Simulation summary

β-ZrF4(100) with one additional formula unit of ZrF4, reaction Zr* + 4 F* + 2 PMe3(g) → ZrF4(PMe3)2(g) at the added Zr atom (originally bonded to 6 F), 1.54 nm² surface cell by rev-vdW-DF2//r²SCAN+rVV10 (remark: not checked against measurements) => total reaction energy per atom removed -0.07 eV
GaF3(01-12), fivefold site, reaction Ga* + 3 F* + 2 Ga(NMe2)3(g) → Ga vacancy + 3 GaF(NMe2)2(g) at a top Ga atom (originally bonded to 5 F), 2.01 nm² surface cell by r²SCAN+rVV10 (remark: this method missed its lab check on which materials etch) => total reaction energy per atom removed 4.06 eV
Al2O3 bulk (R-3c), etch reaction 1/2 Al2O3(s) + 3 H(Me2amd)(g) → Al(Me2amd)3(g) + 1.5 H2O(g) (Me2amd = N,N'-dimethylacetamidinate) by r²SCAN+rVV10 => total reaction energy per atom removed 1.84 eV
(10-14) NiCl2 surface, reaction Ni* + 2 Cl* + C2H6(g) → Ni vacancy + NiCl(C2H5)(g) + HCl(g) at a top Ni atom (originally bonded to 5 Cl), 1.44 nm² surface cell by RPBE//r²SCAN+rVV10 (remark: r2SCAN+rVV10 missed its lab check on which materials etch; another spin state is close in energy; its electronic state is in doubt) => total reaction energy per atom removed 2.75 eV
bare wurtzite ZnO(10-10), reaction Zn* + 2 HCl(g) + CH3CN(g) → Zn vacancy holding 2 H + ZnCl2(CH3CN)(g) at a top Zn atom (originally bonded to 3 O), 1.34 nm² cell by r²SCAN+rVV10 (remark: not checked against measurements) => total reaction energy per atom removed -1.80 eV
amorphous-state HfF4, reaction Hf* + 4 F* + H(Me2amd)(g) → Hf vacancy + HfF3(Me2amd)(g) + HF(g) (Me2amd = N,N'-dimethylacetamidinate) at a top Hf atom (originally bonded to 6 F), 1.39 nm² surface cell by HSE06-D3(BJ)//r²SCAN+rVV10 (remark: r2SCAN+rVV10 missed its lab check on which materials etch; one site of one small amorphous model) => total reaction energy per atom removed 2.86 eV
β-ZrF4(100) with one additional formula unit of ZrF4, reaction Zr* + 4 F* + SiCl4(g) → ZrF3Cl(g) + SiFCl3(g) at the added Zr atom (originally bonded to 6 F), 1.54 nm² surface cell by ωB97M-V//r²SCAN+rVV10 (remark: r2SCAN+rVV10 missed its lab check on which materials etch) => total reaction energy per atom removed 1.74 eV
α-AlF3 (11-20), reaction Al* + 3 F* + 3 H2(g) → Al vacancy + AlH3(g) + 3 HF(g) at a top Al atom (originally bonded to 5 F), 1.39 nm² surface cell by rev-vdW-DF2//r²SCAN+rVV10 (remark: r2SCAN+rVV10 missed its lab check on which materials etch) => total reaction energy per atom removed 8.63 eV
CdF2 bulk (Fm-3m), etch reaction CdF2(s) + CH4(g) → CdF(CH3)(g) + HF(g) by HSE06-D3(BJ)//r²SCAN+rVV10 (remark: only r2SCAN+rVV10 has a lab check's verdict) => total reaction energy per atom removed 3.30 eV
chlorinated m-HfO2(-111) with 9.2 Cl/nm², reaction Hf* + 4 Cl* + 4 C2H6(g) → Hf vacancy + Hf(C2H5)4(g) + 4 HCl(g) at a top Hf atom (originally bonded to 4 O and 3 Cl), 1.31 nm² surface cell by HSE06-D3(BJ)//r²SCAN+rVV10 (remark: r2SCAN+rVV10 missed its lab check on which materials etch; includes the strain of a crowded layer; may include a rearrangement of the surface) => total reaction energy per atom removed 11.06 eV
(10-14) CoCl2 surface, reaction Co* + 2 Cl* + NMe3(g) → Co vacancy + CoCl2(NMe3)(g) at a top Co atom (originally bonded to 5 Cl), 1.49 nm² surface cell by RPBE//r²SCAN+rVV10 (remark: not checked against measurements) => total reaction energy per atom removed 0.02 eV
(001) SnF4 surface, reaction Sn* + 4 F* + Al(CH3)3(g) → Sn vacancy + SnF3(CH3)(g) + AlF(CH3)2(g) at a top Sn atom (originally bonded to 6 F), 1.65 nm² surface cell by r²SCAN+rVV10 (remark: this method missed its lab check on which materials etch) => total reaction energy per atom removed 2.70 eV
amorphous-state AlOF, reaction Al* + 3 F* + 2 CH3OH(g) → Al vacancy + AlF(OCH3)2(g) + 2 HF(g) at a top Al atom (originally bonded to 4 F and 2 O), restructured surface, 1.39 nm² supercell by r²SCAN+rVV10 (remark: this method missed its lab check on which materials etch; one site of one small amorphous model) => total reaction energy per atom removed 6.59 eV
ScF3(100), fivefold site, reaction Sc* + 3 F* + 2 CH3OH(g) → Sc vacancy + ScF(OCH3)2(g) + 2 HF(g) at a top Sc atom (originally bonded to 5 F), 1.62 nm² surface cell by r²SCAN+rVV10 (remark: this method missed its lab check on which materials etch; the vacancy's form may be peculiar to r2SCAN+rVV10) => total reaction energy per atom removed 6.45 eV
(01-12) InF3 surface, reaction In* + 3 F* + H(Me2amd)(g) → In vacancy + InF2(Me2amd)(g) + HF(g) (Me2amd = N,N'-dimethylacetamidinate) at a top In atom (originally bonded to 6 F), 1.17 nm² surface cell by rev-vdW-DF2//r²SCAN+rVV10 (remark: r2SCAN+rVV10 missed its lab check on which materials etch) => total reaction energy per atom removed 3.59 eV
MgCl2 bulk (R-3m), etch reaction MgCl2(s) + THF(g) → MgCl2(THF)(g) by RPBE//r²SCAN+rVV10 (remark: only r2SCAN+rVV10 has a lab check's verdict) => total reaction energy per atom removed 0.57 eV
fluorinated (-111) surface of monoclinic ZrO2 with 18.0 F atoms per nm², reaction Zr* + 4 F* + 3 SiBr4(g) → Zr vacancy + ZrFBr3(g) + 3 SiFBr3(g) at a top Zr atom (originally bonded to already come out onto the surface, 6.4 Å from its site, and has 6 F), restructured surface, 1.33 nm² supercell by rev-vdW-DF2//r²SCAN+rVV10 (remark: r2SCAN+rVV10 missed its lab check on which materials etch; the surface has many rebuilt forms, and lower ones may exist; the surface is metastable, as it has a lower form) => total reaction energy per atom removed 1.23 eV
(010) YF3 surface, reaction Y* + 3 F* + H(Me2amd)(g) → Y vacancy + YF2(Me2amd)(g) + HF(g) (Me2amd = N,N'-dimethylacetamidinate) at a top Y atom (originally bonded to 8 F), 1.66 nm² surface cell by RPBE//r²SCAN+rVV10 (remark: r2SCAN+rVV10 missed its lab check on which materials etch) => total reaction energy per atom removed 3.68 eV
(0001) LaF3 surface, reaction La* + 3 F* + 2 Hacac(g) → La vacancy + LaF(acac)2(g) + 2 HF(g) at a top La atom (originally bonded to 9 F), 1.33 nm² surface cell by RPBE//r²SCAN+rVV10 (remark: r2SCAN+rVV10 missed its lab check on which materials etch) => total reaction energy per atom removed 2.82 eV
CuI bulk (F-43m), etch reaction CuI(s) + CO(g) → CuI(CO)(g) by HSE06-D3(BJ)//r²SCAN+rVV10 (remark: only r2SCAN+rVV10 has a lab check's verdict) => total reaction energy per atom removed 1.17 eV
bulk ZnF2 (P42/mnm), etch reaction ZnF2(s) + C2H6(g) → ZnF(C2H5)(g) + HF(g) by HSE06-D3(BJ)//r²SCAN+rVV10 (remark: only r2SCAN+rVV10 has a lab check's verdict) => total reaction energy per atom removed 3.23 eV
fluorinated β-Ga2O3(010), θ(F) = 11.6 nm⁻², reaction Ga* + 3 F* + 3 CH4(g) → Ga vacancy + Ga(CH3)3(g) + 3 HF(g) at a top Ga atom (originally bonded to 3 F and 2 O), 1.37 nm² surface cell by HSE06-D3(BJ)//r²SCAN+rVV10 (remark: r2SCAN+rVV10 missed its lab check on which materials etch; the surface is metastable, as it has a lower form) => total reaction energy per atom removed 7.04 eV
MgF2(110), reaction Mg* + 2 F* + Hacac(g) → Mg vacancy + MgF(acac)(g) + HF(g) at a top Mg atom (originally bonded to 5 F), 1.58 nm² cell by rev-vdW-DF2//r²SCAN+rVV10 (remark: r2SCAN+rVV10 missed its lab check on which materials etch) => total reaction energy per atom removed 4.67 eV
SrF2 bulk (Fm-3m), etch reaction SrF2(s) + 2 Hacac(g) → Sr(acac)2(g) + 2 HF(g) by rev-vdW-DF2//r²SCAN+rVV10 (remark: only r2SCAN+rVV10 has a lab check's verdict) => total reaction energy per atom removed 3.38 eV